Calculated properties

HSE06 on r²SCAN geometries predicts that an O atom (bonded to 2 Ga and 2 Zn; 3.59 Å from the defect) at an O vacancy (charge +2; the missing O was bonded to 1 In and 3 Ga; nearest metals Ga at 2.2 Å, In at 2.3 Å, Ga at 2.5 Å, Ga at 2.6 Å and Ga at 3.0 Å) in amorphous oxide with a metal composition of In:Ga:Zn = 1:3:2 (remark: such values missed their lab check; a learned potential made the glass) has a ¹⁷O C_Q of 3.84 MHz. HSE06 on r²SCAN geometries gives interstitial Li at the I1 stacking fault on (0001) in ZnO (P63mc) (charge +1) (remark: not checked against measurements) a minimum segregation energy over sites in the planar fault, for the side of the polar fault on which the defect has the lower energy, negative if bound to the fault of -0.278 eV. LAK on r²SCAN geometries gives an O atom (of a hydroxyl; neighbours In at 2.23 Å (which has 5 O), In at 2.26 Å (5 O), Zn at 2.37 Å (4 O); H at 0.966 Å; 0.97 Å from the defect) at interstitial H (charge +1; as a hydroxyl; nearest metals In at 2.7 Å, In at 2.8 Å, Zn at 2.9 Å, In at 3.2 Å and In at 3.6 Å) in amorphous InGaZnO4 of low density (4.75 g/cm³) (remark: such values missed their lab check; a learned potential made the glass; includes a lasting rearrangement of the glass) a ¹⁷O C_Q of -6.93 MHz and a quadrupolar asymmetry parameter ηQ of 0.39. optB88-vdW//rev-vdW-DF2 predicts that IrCl(CO)3* on Ir(111) (remark: the same calculation in rev-vdW-DF2 missed its lab check) has an adsorption energy E_ads (negative = bound) of -3.24 eV and a formation energy relative to Ir(s), CH4(g), H2O(g), HCl(g) and H2(g) of 2.68 eV. r²SCAN-D4//ωB97X-D3(BJ) predicts that gas-phase dissociative attachment (e + Ru(PF3)4 → PF3 + Ru(PF3)3⁻) (remark: not checked against measurements) has a thermodynamic threshold (T = 0 K) of -0.65 eV. PBEsol + Boltzmann transport with a constant mean free path gives hexagonal AsCuLi2 (P63/mmc, hexagonal) (at the r2SCAN equilibrium geometry) (remark: not checked against measurements) a transverse orbital magnetoresistance ratio averaged over three axes for field times mean free path of 100 T nm of 2.9 %, a transverse orbital magnetoresistance ratio averaged over three axes for field times mean free path of 1000 T nm of 60 %, a longitudinal orbital MR ratio [ρ(B) − ρ(0)]/ρ(0) at Bℓ = 100 T nm, three-axis mean of 0.16 % and a longitudinal orbital MR ratio [ρ(B) − ρ(0)]/ρ(0) at Bℓ = 1000 T nm, three-axis mean of 2.9 %. CCSD(T)//ωB97X-D3(BJ) gives the gas-phase dissociative electron attachment e⁻ + MgEtCl → MgEt⁻ + Cl (remark: not checked against measurements) a thermodynamic threshold (T = 0 K) of 3.96 eV. r²SCAN+rVV10 gives HfI4 on dehydrated amorphous SiO2 with strained, exposed Si and 1.4 free OH/nm² (associative (non-dissociative) adsorption at 0.69 nm⁻²) (remark: one small patch, and a learned potential made the glass; the surface is metastable, as it has a lower form; at best metastable, as a reacted form is lower in r2SCAN+rVV10) a deformation energy of the surface of 0.19 eV, an adsorbate distortion energy of 0.54 eV, an interaction energy (E_int) of the distorted fragments, adsorbate and surface of -1.89 eV, a dispersion component of the adsorption energy from the nonlocal correlation functional of -0.58 eV, a change in zero-point energy upon adsorption of 0.01 eV and a highest harmonic wavenumber of the adsorbate of 208 cm-1. PBEsol + Landauer transport gives the Al-on-Ru substitutional defect at a CsCl-type RuAl Σ5 (310)[001] symmetric tilt CSL boundary (solute coverage of 1.18 nm⁻²) (remark: the same calculation in r2SCAN missed its lab check on pure metals' clean boundaries; may not be converged) an added area-specific resistance vs. the undoped boundary of -0.11 fΩ m², an areal resistance of 2.14 fΩ m², a mean electron reflection probability of 73.7 % and an area-normalized Landauer conductance of 0.3449 ×10¹⁵ S/m². LAK on r²SCAN geometries gives an In atom (neighbours O at 2.06, 2.11, 2.16, 2.25 and 2.32 Å; H at 1.89 Å; nearest metal In at 3.26 Å; 1.89 Å from the defect) at interstitial H (charge -1; as H on metal; nearest metals In at 1.9 Å, In at 2.0 Å, Ga at 3.0 Å, In at 3.1 Å and In at 3.4 Å) in indium gallium oxide (amorphous, 3 In per 1 Ga) (remark: such values missed their lab check, which had only other elements; a learned potential made the glass; usually not the lowest form at this charge; includes a lasting rearrangement of the glass) a ¹¹⁵In NQCC (C_Q) of 185 MHz and a quadrupolar asymmetry parameter ηQ of 0.45. r²SCAN on r²SCAN+rVV10 geometries gives a C atom (in C2F3O2; bonded to 2 O and C) of reacted CF3COOH (split into C2F3O2 (on Zr) and H (on O)) on hydroxylated (-111) face of monoclinic-phase ZrO2 bearing 4.5 bridging OH groups per square nanometer (adsorbate coverage of 0.75 per nm²) (remark: other products may be lower; less sure, as electrons probably drifted into a level that the hole pulls down) a Bader charge of C with the core hole (hole charge included) of 0.58 e and a number of electrons gained by the adsorbate on core-hole formation from Bader analysis, which overestimates the charge transfer of 0.32. harmonic transition-state theory on rev-vdW-DF2 predicts that *MoOCl4 → *MoOCl3 + *Cl on Mo(321) predosed with oxygen to 10.8 atoms nm⁻² (slab cell with a surface area of 1.11 nm²) (remark: this method missed its lab check on clean surfaces' barriers; the layer rearranges into a higher form than its reference, and a lower one may exist; it may split as it lands; the barrier may be too high, as the path starts above the reactants' lowest state; may be too fast, as any rise to the separated fragments isn't counted) has a 200 °C forward rate constant, log10(k/s⁻¹) of 3.5, a 300 °C forward rate constant, log10(k/s⁻¹) of 5.2 and a 400 °C forward rate constant, log10(k/s⁻¹) of 6.3. HSE06-D3(BJ)//r²SCAN+rVV10 predicts that the reaction N-H* + HfCl4 → N-HfCl3* + HCl at a full inhibitor layer of butanoic acid (bound by nPrCOOH + NH2* → C4H7O2* + NH3; 4.3 per nm²) on a-Si3N4 with 4.3 NH2/nm² and 4.3 NH/nm² (in-plane cell area 1.16 nm²) (remark: not checked against measurements; its edge-sharing tetrahedra may be unusually reactive; one patch of a glass that a learned potential made; the slab has a lower form) has a reaction energy from the separated reactants to the separated products of -0.27 eV. harmonic transition-state theory on optB88-vdW//rev-vdW-DF2 predicts that H atom transfer from adsorbed CHCHCHCHC to the Al-terminated θ-CuAl2(001) surface, leaving CHCCHCHC* (remark: the same calculation in rev-vdW-DF2 missed its lab check on barriers) has a 200 °C forward rate constant, log10(k/s⁻¹) of 7.0, a 300 °C forward rate constant, log10(k/s⁻¹) of 8.1, a 400 °C forward rate constant, log10(k/s⁻¹) of 8.9 and a common logarithm of the rate constant of the back reaction in s⁻¹ per site, at 300 °C and unit coverages of 5.3. ωB97M-V//PBE0-D3(BJ) gives the gas-phase reaction SnH3I → SnH2 + HI (remark: not checked against measurements) an enthalpy of activation at 298 K (one step) of 186.9 kJ mol⁻¹, a one-step free-energy barrier, ΔG‡, at T = 298 K and p = 1 bar of 183 kJ mol⁻¹, a one-step free-energy barrier, ΔG‡, at T = 500 K and p = 1 bar of 181 kJ mol⁻¹ and a one-step free-energy barrier, ΔG‡, at T = 700 K and p = 1 bar of 178 kJ mol⁻¹. detailed balance with unit sticking on RPBE//rev-vdW-DF2 gives Al(CH3)2I adsorbed on Al-terminated Al3Ta(110) (remark: the same calculation in rev-vdW-DF2 missed its lab check on binding energies; some starts fell apart, so it may be short-lived) a log10 of the desorption rate constant in s⁻¹ at 200 °C of 11.8, a log10 of the desorption rate constant in s⁻¹ at 300 °C of 12.8 and a log10 of the desorption rate constant in s⁻¹ at 400 °C of 13.6. RPBE ΔSCF on r²SCAN+rVV10 geometries gives an Al atom (bonded to 3 Cl, and to Ni of the surface) of intact adsorbed AlCl3 on bare, unpassivated (110) NiAl (adsorbate coverage of 1.08 per nm²) (remark: not checked against measurements) a shift in Al 2p3/2 core ionisation energy (binding energy plus adsorbate-free surface work function) relative to aluminum attached to 3 Cl in AlCl3 gas of -3.89 eV. HSE06 on r²SCAN geometries predicts that an O atom (bonded to 1 In and 2 Ga; 3.34 Å from the defect) at interstitial H (charge -1; as a hydroxyl; nearest metals Ga at 2.3 Å, In at 2.5 Å, In at 2.8 Å, In at 3.1 Å and In at 3.4 Å) in indium gallium oxide (amorphous, 1 In per 1 Ga) (remark: such values missed their lab check; a learned potential made the glass; metals trap two of the electrons, and in HSE06 such forms are almost never as stable as charge +1; includes a lasting rearrangement of the glass) has a ¹⁷O C_Q of 6.18 MHz. RPBE//rev-vdW-DF2 predicts that hfac* + CH3OH* → Hhfac* + CH3O* on Ru(0001) (Hhfac: hexafluoroacetylacetone (enol), hfac: hexafluoroacetylacetonate) (remark: not checked against measurements) has a reaction energy with each species adsorbed separately of -0.09 eV. binary-encounter-Bethe (BEB) theory on Hartree-Fock orbitals with an ωB97M-V threshold gives gaseous NFCl2 (name: dichlorofluoroamine) (remark: not checked against measurements) a Maxwellian EII rate coefficient at kT_e = 2 eV of 9.1e-17 m³/s, a Maxwellian EII rate coefficient at kT_e = 3 eV of 9.7e-16 m³/s, a Maxwellian EII rate coefficient at kT_e = 5 eV of 7.8e-15 m³/s and a Maxwellian EII rate coefficient at kT_e = 10 eV of 4.7e-14 m³/s. scalar-relativistic LDA predicts that a single gas-phase pair of neutral Be and Sr atoms (lowest-energy electronic solution found, vs. two non-interacting atoms) (remark: not checked against measurements) has an interaction potential at an internuclear distance of 0.8 Å of 93.06 eV, an interaction potential at an internuclear distance of 0.9 Å of 61.90 eV, an interaction potential at an internuclear distance of 1 Å of 41.25 eV, an interaction potential at an internuclear distance of 1.1 Å of 27.66 eV, an interaction potential at an internuclear distance of 1.2 Å of 18.83 eV and an interaction potential at an internuclear distance of 1.3 Å of 13.15 eV. HSE06-D3(BJ)//r²SCAN+rVV10 gives the etch step (*Si)SiF3 + HF(g) → *SiH + SiF4(g) (HF breaking the last Si-Si back bond) on Si(111) capped by a monolayer of H, one on each topmost Si (1.15 nm² slab cell) (remark: r2SCAN+rVV10 missed its lab check on barriers) an activation energy Ea, referenced to the adsorbed state of 1.63 eV, a transition state energy with respect to the separated reactants of 1.44 eV and a reverse reaction barrier with the products still adsorbed of 2.58 eV. r2SCAN meta-GGA gives orthorhombic Ga2LuPd (Cmcm, orthorhombic) (r²SCAN geometry, a < c < b setting) a ρ₀λ product along a (constant mean free path approximation) of 13.3 ×10⁻¹⁶ Ω m², a ρ₀λ product along b (constant mean free path approximation) of 17.5 ×10⁻¹⁶ Ω m², a ρλ along the c axis at constant λ of 15.8 ×10⁻¹⁶ Ω m² and a ρλ product (constant mean free path, from the direction-averaged conductivity) of 15.3 ×10⁻¹⁶ Ω m². B2GP-PLYP-D3(BJ)//ωB97X-D3(BJ) gives gaseous SiMe3(NMe2) (name: (dimethylamino)trimethylsilane (DMATMS)) (remark: not checked against measurements) a vertical IE of 8.05 eV and an IP_ad of 7.51 eV. RPBE on r²SCAN geometries predicts that W on Pd's site in amorphous Pd78Cu6Si16 (mean over sites) (remark: the same calculation in r2SCAN missed its lab check; a learned potential made the glass; some hops differ from the host atom's; sites were chosen for an easy hop of the host's atom) has an activation energy of the vacancy hop relative to that of Pd itself (difference in barriers minus vacancy binding) of 0.27 eV. DD-RSH-CAM gives interstitial Cr in anatase O2Ti (I41/amd, tetragonal) (remark: a lower state may be missing; this method missed its lab check on levels) a ZPL of the conduction-band-to-defect transition (initial charge state +4) of 2.42 eV, a Franck-Condon shift dFC for capture of an electron by a center of charge +4 of 1.49 eV, an average phonon energy for electron capture in charge state +4 of 84 meV, a lower bound on the HR factor for electron capture at charge +4 of 17.8, a classical CC-diagram barrier to nonradiative electron trapping by a defect of charge +4 of 0.15 eV and a luminescence band maximum for radiative capture of an electron by the defect with charge +4 of 0.94 eV. r²SCAN with HSE06 band edges + a hydrogenic model with r²SCAN's band mass predicts that interstitial Si in α-Ga2O3 (R-3c) (remark: a lower state may be missing; the host's gap may be too narrow) has a trap level Et − Ev (2+/+) of 4.57 eV, a trap depth Ec − Et (2+/+) of 0.07 eV, a trap level Et − Ev (+/0) of 4.62 eV and a trap depth Ec − Et (+/0) of 0.02 eV. PBEsol on rescaled r²SCAN geometries predicts that a free-standing 4.05 nm thick (110) film of Cu (Fm-3m) (32 atomic layers, 300 K, current along [001]) (remark: not checked against measurements) has a ballistic conductance divided by width (Gb/W) of 50.5 G₀/nm, a ballistic conductance per unit area of 0.970 ×10¹⁵ S/m², a ballistic conductance per unit area normalised by its bulk value of 0.868 and a σ/σ_bulk in the constant relaxation time approximation with τ = τ_bulk of 0.797. r²SCAN+rVV10 gives bare Al(110) following hydrogen adsorption, 6.7 × 10¹⁴ cm⁻² H added (0.90 nm² slab cell) (remark: a rebuilt layer, which a real surface needn't reach) a mean net atomic charge (Bader) of added H with 2 Al neighbors of -0.85 e and an average H–Al bond length of added H bonded to 2 Al of 1.746 Å. GGA-PBEsol predicts that Ruddlesden-Popper Ba3Zr2O7 (stress-free, space group Cmcm, the ideal Ruddlesden-Popper cell's axes a ≤ b, single domain at 0 K and fixed strain) (remark: not checked against measurements; functionals give different space groups) has a secant permittivity along b between ±1 MV/cm of 51.3, an induced dipole moment per unit volume along b in a 1 MV/cm field of 4.46 μC/cm² and a dielectric energy density at an applied field of 1 MV/cm in the b direction of 2.20 J/cm³. r²SCAN+rVV10 gives polar orthorhombic HfO2 (space group Pca2_1) with 3.12% of the cations replaced by Si and 3.12% by Ti (zero stress, single Hf30SiTiO64 SQS, single domain, axis 1 ∥ long axis, axis 3 ∥ P (fluorite reference)) (remark: not checked against measurements) a piezoelectric charge constant d33 of -2.5 pm/V, a piezoelectric charge constant d31 of -7.7 pm/V, a piezoelectric charge constant d32 of -2.0 pm/V, a piezoelectric charge constant d15 of -8.3 pm/V, a piezoelectric charge constant d24 of 8.5 pm/V and a d33,f with in-plane substrate clamping, along c of -4.67 pm/V. r²SCAN+rVV10 gives the reaction Si-O + HF → Si-F + H-O of one molecule with one Si-O bond in a-MgSiO3 (single site chosen for a low-energy product: bond length 1.62 Å, Si under attack bound to 4 O, departing O bound to 1 Si and 2 Mg with angles of 91° and 170° to that bond) (remark: this method missed its lab check on reaction energies; a learned potential made the glass; other bonds change too; the search is unsure in glasses with a metal; the molecule splits at another bond first) a ΔGr (T = 25 °C, pi = 1 bar for every gas) of -0.77 eV, a ΔGr (T = 400 °C, pi = 1 bar for every gas) of -0.22 eV and a ΔGr (T = 900 °C, pi = 1 bar for every gas) of 0.46 eV.